Task: estimate the HSE06 result for Pd3Zn2O8 (space group C2/m).
Answer: calculated band gap 2.63 eV